Calculations on the gas-phase reaction InMe2(NMe2) → InMe(NMe2) + Me with PBE0-D3(BJ) yield an In-L bond length in the reactant (L = leaving ligand, bound through C) of 2.149 Å, a total bond order to the leaving ligand (Wiberg-Mayer analysis) of 0.86, a k_rel (relaxed force constant) of the bond undergoing dissociation of 194 N/m, a net Bader charge on the leaving group in the reactant of -0.38 e and a vertical bond dissociation energy, electronic energy only of 308 kJ/mol. Calculations on the gas-phase reaction InMe2(OH) → InMe(OH) + Me with PBE0-D3(BJ) yield an In-L bond length in the reactant (L = leaving ligand, bound through C) of 2.148 Å, a total bond order to the leaving ligand (Wiberg-Mayer analysis) of 0.84, a k_rel (relaxed force constant) of the bond undergoing dissociation of 192 N/m, a net Bader charge on the leaving group in the reactant of -0.36 e and a vertical bond dissociation energy, electronic energy only of 297 kJ/mol. Calculations on the gas-phase reaction InH2(iBu) → InH2 + iBu with PBE0-D3(BJ) yield an In-L bond length in the reactant (L = leaving ligand, bound through C) of 2.170 Å, a total bond order to the leaving ligand (Wiberg-Mayer analysis) of 0.87, a k_rel (relaxed force constant) of the bond undergoing dissociation of 180 N/m, a net Bader charge on the leaving group in the reactant of -0.37 e and a vertical bond dissociation energy, electronic energy only of 292 kJ/mol. With PBE0-D3(BJ), we obtain for the gas-phase reaction InBr3(C2H4) → InBr3 + C2H4 an In-L bond length in the reactant (L = leaving ligand, bound through C) of 2.758 Å, a total bond order to the leaving ligand (Wiberg-Mayer analysis) of 0.27, a net Bader charge on the leaving group in the reactant of 0.11 e and a vertical bond dissociation energy, electronic energy only of 66 kJ/mol.